DFT (PBEsol) gives LiAu3O2 (R-3m) a D_calc of 11.02 g/cm^3, a mean nearest-neighbour distance of 1.927 angstrom, a unit-cell parameter a of 6.591 angstrom, a c-axis lattice parameter of 7.569 angstrom and a mean bond length between the Au site and its 2 nearest neighbours of 2.025 angstrom.

DFT (PBEsol) gives Se (C2/m) a D_calc of 6.008 g/cm^3, a mean nearest-neighbour distance of 2.660 angstrom, a unit-cell parameter a of 6.719 angstrom, a cell parameter along the b axis of 3.796 angstrom, a c-axis lattice parameter of 5.135 angstrom and a conventional unit-cell parameter β of 91.16 °. Measurements on Se (gray (metallic), hexagonal, P3121) find a density of 4.81 g/cm³ (293 K).

DFT (PBE) predicts that ordered In0.5Sc0.25Al0.25N (Cm) has a D_calc of 5.215 g/cm^3, a mean nearest-neighbour distance of 2.020 angstrom, a unit-cell parameter a of 12.55 angstrom, a cell parameter along the b axis of 3.436 angstrom, a c-axis lattice parameter of 6.013 angstrom and a conventional unit-cell parameter β of 118.5 °.

DFT (PBEsol) gives PbRu2HfO6 (P4/mmm) a D_calc of 9.852 g/cm^3, a mean nearest-neighbour distance of 2.087 angstrom, a unit-cell parameter a of 3.809 angstrom, a c-axis lattice parameter of 7.943 angstrom and a mean bond length between the Hf site and its 12 nearest neighbours of 2.493 angstrom.